DFT results

bare α-Al2O3(0001), ordered monolayer of the thiol C11H22S (R-SH → RS* + H*, R = undec-10-enyl, H* on a surface anion), 3.41 molecules per nm², 2 per cell by rev-vdW-DF2 (remark: this kind of calculation missed its lab check) -> film thickness from the topmost atom of the uncoated substrate to the topmost atom of the monolayer, ignoring hydrogen 11.3 Å